DFT results

Compound, Case, Method, Remark, Result
Q³ α-cristobalite SiO₂(101) surface (4.9 SiOH nm⁻²), "band of the Si-O stretch of OH bonded to Si (mixed with the bend of OH bonded to Si; motion of the slab's own bonds; 3 modes per cell) at the reacting site before the step O-H* + SiPh(OMe)3 → O-SiPh(OMe)2* + MeOH, cell covering 1.6 square nanometres", r2SCAN+rVV10, such values missed their lab check in r2SCAN+rVV10, lowest harmonic frequency in the band 891 cm-1; harmonic wave number of the uppermost mode in the band 918 cm-1; harmonic vibrational frequency for an electric field normal to the surface 916 cm-1; harmonic wavenumber ν̃ probed by an in-plane electric field 902 cm-1
β-Si₃N₄(0001) with 6.0 NH₂/nm² and 6.0 NH/nm², "band of the antisymmetric C-H stretch of CH3 bonded to O (mixed with the symmetric C-H stretch of CH3 bonded to C; 2 modes per cell) at the reacting site after the step N-H* + Hf(MeCp)2Me(OMe) → N-Hf(MeCp)2(OMe)* + CH4, cell covering 1.5 square nanometres", r2SCAN+rVV10, such values missed their lab check in r2SCAN+rVV10; the product may have lower forms, lowest harmonic frequency in the band 3008 cm-1; harmonic wave number of the uppermost mode in the band 3034 cm-1; harmonic vibrational frequency for an electric field normal to the surface 3026 cm-1; harmonic wavenumber ν̃ probed by an in-plane electric field 3011 cm-1
hydroxylated (0001) surface of α-Al₂O₃ at a bridging OH coverage of 15.3 nm⁻², "band of the antisymmetric deformation of SiH3 bonded to O (2 modes per cell) at the reacting site after the step O-H* + SiH3(NSi2H6) → O-SiH3* + disilazane, cell covering 1.4 square nanometres", r2SCAN+rVV10, such values missed their lab check in r2SCAN+rVV10; the product may have lower forms, lowest harmonic frequency in the band 953 cm-1; harmonic wave number of the uppermost mode in the band 966 cm-1
clean p(2×2)-reconstructed Si(100) surface with asymmetric dimers, "band of the N-C stretch of CH3 bonded to N (mixed with the rock of CH3 bonded to C; the lower in wavenumber of 2 such; 2 modes per cell) at the reacting site after the step Hf(NEtMe)4 → Hf(NEtMe)3* + NEtMe*, cell covering 1.2 square nanometres", r2SCAN+rVV10, the product may have lower forms, lowest harmonic frequency in the band 976 cm-1; harmonic wave number of the uppermost mode in the band 986 cm-1; harmonic vibrational frequency for an electric field normal to the surface 986 cm-1; harmonic wavenumber ν̃ probed by an in-plane electric field 981 cm-1
Ge(110) slab with H atoms on the remaining surface sites, "band of the bend of GeH bonded to three Ge (6 modes per cell) at the reacting site after the step Si2H6(g) → Si2H5* + H* (at two bonded surface atoms (bare Ge and bare Ge)), cell covering 1.4 square nanometres", r2SCAN+rVV10, the product may have lower forms, lowest harmonic frequency in the band 554 cm-1; harmonic wave number of the uppermost mode in the band 601 cm-1
hydroxylated (001)-oriented monoclinic HfO₂ surface with 7.6 × 10¹⁴ bridging OH/cm², "band of the rock of CH3 bonded to Si (the highest in wavenumber of 3 such; 3 modes per cell) at the reacting site after the step O-H* + SiMe3(NMe2) → O-SiMe3* + HNMe2, cell covering 1.1 square nanometres", r2SCAN+rVV10, such values missed their lab check in r2SCAN+rVV10; the product may have lower forms, lowest harmonic frequency in the band 827 cm-1; harmonic wave number of the uppermost mode in the band 857 cm-1
Ru(0001) with no preadsorbed species, "band of the skeletal bend at CH bonded to two C and Ru (mixed with the skeletal bend at C bonded to two C and N; 2 modes per cell) at the reacting site after the step aniline → NHPh* + H* (aniline dissociates at a bond to H), cell covering 1.0 square nanometres", r2SCAN+rVV10, such values missed their lab check in r2SCAN+rVV10; the product may have lower forms, lowest harmonic frequency in the band 552 cm-1; harmonic wave number of the uppermost mode in the band 574 cm-1
clean AlAs(110), "band of the skeletal bend at C bonded to As and three C (mixed with the C-C stretch of CH3 bonded to C; rock of CH3 bonded to C; the highest in wavenumber of 3 such; 2 modes per cell) at the reacting site after the step AsH2C(CH3)3(g) → AsHC(CH3)3* + H* (at two bonded surface atoms (bare Al and bare As)), cell covering 1.4 square nanometres", r2SCAN+rVV10, the product may have lower forms, lowest harmonic frequency in the band 1226 cm-1; harmonic wave number of the uppermost mode in the band 1236 cm-1
"diamond(111), with one H on each top C atom", "band of the C-H stretch of CH bonded to three C (mixed with the motion of the slab's own bonds; 16 modes per cell), 0.9 nm² cell", r2SCAN+rVV10, -, lowest harmonic frequency in the band 2915 cm-1; harmonic wave number of the uppermost mode in the band 2949 cm-1
"GaN(10-10), with one F on each top Ga and one H on each top N", "band of the bend of NH bonded to three Ga (12 modes per cell), cell covering 1.0 square nanometres", r2SCAN+rVV10, -, lowest harmonic frequency in the band 968 cm-1; harmonic wave number of the uppermost mode in the band 1051 cm-1
hydrogen-terminated Si-face 4H-SiC(0001) surface (one H on each surface Si), "band of the Si-H stretch of SiH bonded to three C (12 modes per cell), cell covering 1.0 square nanometres", r2SCAN+rVV10, -, lowest harmonic frequency in the band 2172 cm-1; harmonic wave number of the uppermost mode in the band 2204 cm-1